Calculations on SiI4 adsorbed on Ru(0001), with a full layer of H in fcc hollows (coverage 0.99 per nm², intact) with r2SCAN+rVV10 (remark: at best metastable, as a reacted form is lower in r2SCAN+rVV10) yield a shortest nonbonded distance from adsorbate I to surface Ru of 4.13 Å and a largest change in I-Si bond length on adsorption of 0.003 Å.